Calculations on an interstitial B atom beneath the θ-CuAl2(001) surface with Al termination (energetically most favourable site 2.15–4.3 Å into the slab, at 1.4 B atoms per square nanometre) with rev-vdW-DF2 yield a vertical position of B above the clean surface's outermost atoms of -3.47 Å, a shortest B–Al distance of 2.07 Å, a shortest B–Cu distance of 2.36 Å and an AIM atomic charge q_B of -2.48 e.

Calculations on initially bare bixbyite-type In2O3(111) after O → 2 F exchange at 10.1 O sites per nm² (1.78 nm² surface cell) with r2SCAN+rVV10 (remark: a rebuilt layer, which a real surface needn't reach; from a provisional projection) yield a mean ICOHP of the intact In–O back bonds before modification, for surface In bonded to 2 F of the added atoms of -3.55 eV and a mean ICOHP of the intact In–O back bonds after modification, for surface In bonded to 2 added F of -3.57 eV.

With transition-state theory on r2SCAN-D4//PBE0-D3(BJ), we obtain for the gas-phase reaction Li(OMe) → LiH + HCHO (remark: not checked against measurements; the saddle lies below the separated products) a log10 of the first-order rate coefficient at the high-pressure limit, in s⁻¹, at 200 °C of -8.7, a log10 of the first-order rate coefficient at the high-pressure limit, in s⁻¹, at 300 °C of -4.1 and a log10 of the first-order rate coefficient at the high-pressure limit, in s⁻¹, at 400 °C of -0.9.

With PBEsol, we obtain for the polar Pca2₁ phase of ZrO2 with 6.25 cat.% Al and compensating vacancies on 1.56% of O sites (coherently strained (001) film, 0% biaxial, disorder represented by one Zr30Al2O63 quasirandom cell, single ferroelectric domain, 1-axis long, 3-axis parallel to the fluorite-referenced polarization) (remark: not checked against measurements) an elastic modulus C11 of 305 GPa, an elastic modulus C22 of 364 GPa, an elastic modulus C33 of 374 GPa, an elastic modulus C23 of 127 GPa, an elastic modulus C13 of 97 GPa and an elastic modulus C12 of 123 GPa.

Calculations on the reaction SiH2* → SiH* + H* (decomposition of an adsorbed fragment; the group's H moves to a surface Si atom that is two bonds from its site) bridging the two atoms of one dimer (Si and Si) on otherwise clean Si(001)-2×1, strained by −3.0% in its plane (2.22 nm² cell) with rev-vdW-DF2//r2SCAN+rVV10 (remark: not checked against measurements) yield an E_rxn to the product, at the best site located of 0.05 eV.

With LC-ωPBE-D3(BJ)/SMD//B3LYP-D4, we obtain for the aqueous reaction with reactants HF and GeH(GeH3)(SiH3)2 and products GeHF(SiH3)2 and GeH4 (1 mol dm⁻³ in pure water, undissociated forms, no explicit solvent) (remark: checked against only a few measurements; the continuum hydrates HF too weakly) a Gibbs free energy of reaction at 25 °C of -5.0 kJ/mol.

With HSE06 (partly with r2SCAN force constants) + T-matrix and Boltzmann transport, we obtain for a Cu interstitial defect in zinc-blende boron nitride (q = +1, without phonon-carrier scattering) (remark: the same calculation in r2SCAN missed its lab check on dopants that give free carriers; the defect's scattering is probably a little low; may not be converged in the phonon mesh; from a small supercell, whose images affect the defect strongly) a critical defect density nc for a 10% loss of lattice thermal conductivity (LTC) at 300 K of 2.4e+18 cm^-3 and a critical defect density nc for a 50% loss of lattice thermal conductivity (LTC) at 300 K of 3.2e+19 cm^-3.

With r²SCAN, we obtain for F-doped amorphous Ga-Zn-O (one F_O, Ga:Zn = 1:1) (fluoride-type F with nearest neighbors Ga and Zn at 1.84 and 2.08 Å, defect in the +1 state) (remark: a learned potential made the glass) a highest harmonic vibrational frequency of the defect atoms (host fixed) of 480 cm⁻¹ and a Bader partial charge on that fluorine of -0.78 e.